[TASK] substitutional N on an O site near the amorphous HfO2/amorphous InGaZn4O7 interface, a-InGaZn4O7 side, 0.8 Å from interface 2, local coordination 1 Hf + 1 In + 2 Zn (remark: one site in one model; a metastable level in HSE06; includes a wider rearrangement of the stack; not converged with the cell's size; the same calculation in HSE06 missed its lab check): +3/+2 trap level above the valence band edge of amorphous InGaZn4O7 = 1.12 eV
[HISS] V_O–N complex near the a-Al2O3/a-InGaZn4O7 interface, 0.2 Å from interface 1 on the amorphous Al2O3 side (remark: one site in one model; a metastable level in HSE06; the defect moves or rebonds away from this site; includes a wider rearrangement of the stack; the same calculation in HSE06 missed its lab check): +4/+3 trap level above the valence band edge of amorphous InGaZn4O7 = 1.96 eV